triclinic Zn3SnCd6S2Te8 in P1 by r2SCAN → theoretical Eg 0.86 eV
rhombohedral Nb5C4N in R-3m, at p = 2.5 GPa by HSE06 → atomic volume 10.9 A^3/atom